CoPt₂NiSi₄ (space group Pm, No. 6), Au_Ni center, 1 out of 4
functional: PBE
lattice parameter a: 5.375 Å
b lattice parameter: 3.508 Å
length of lattice vector c: 5.920 Å
doped-site bond distance d_avg, averaged over the 10 nearest neighbours: 2.662 Å
relative change in volume per atom: 2.144 %